Computed values

Pt2Co3Cu3 (C222) / GGA-PBEsol (remark: doubtful: the cell and its end members may not have kept one structure) / mixing energy relative to PtCu3 and PtCo3 in the I4/mmm structure: 105.5 meV/atom